DFT results

otherwise clean Ge(001)-2×1 under −3.0% in-plane strain, reaction SiH2Cl* → SiH2* + Cl* (decomposition of an adsorbed fragment; the group's Cl moves to a surface Ge atom that is three or more bonds from its site, and its Si atom bonds to a surface Ge atom that is two bonds from its site) at the two atoms of one dimer (Ge-SiH2Cl and Ge-Cl), periodic surface cell, 2.41 nm²; r2SCAN+rVV10 (remark: other bonds change too; the reference surface relaxed to a lower form); d(Cl–Ge) at the TS (bond formed) 2.46 Å; d(Si–Ge) at the TS (bond formed) 2.87 Å; TS bond length of the Si–Cl bond that is cleaved 2.46 Å; lower bound on ν‡ (imaginary mode, absolute value) 164 cm-1